Within DFT (PBEsol), Ge6Si5C3 (Cm) (at p = 8 GPa) is found to have a density of electronic states g(E) within roughly 0.4 eV on either side of the Fermi level of 0.108 states/eV per atom. Within r2SCAN+rVV10, Mn3Pt12Cu (P4/mmm) is found to have a density of electronic states g(E) within roughly 0.4 eV on either side of the Fermi level of 0.719 states/eV per atom, a spin polarization around the Fermi energy of 5.82 % and a maximum site-projected spin moment of 4.100 Bohr magnetons.